| Crystal | Case | Theory | Remark | Indium-115 quadrupolar coupling C_Q [MHz] | Quadrupolar asymmetry |
|---|---|---|---|---|---|
| low-density a-InGaZnO4 model with ρ = 5.24 g·cm⁻³ | In atom (with a share of the trapped electrons; neighbours O at 2.11, 2.12 and 2.18 Å; nearest metal In at 2.67 Å; 2.66 Å from the defect) at interstitial H (charge -1; as a hydroxyl; nearest metals Ga at 2.6 Å, In at 2.7 Å, In at 2.7 Å, In at 2.9 Å and Zn at 3.0 Å) | HSE06 on r²SCAN geometries | such values missed their lab check, which had only other elements; a learned potential made the glass; metals trap two of the electrons, and in HSE06 such forms are almost never as stable as charge +1; includes a lasting rearrangement of the glass | -397 | 0.62 |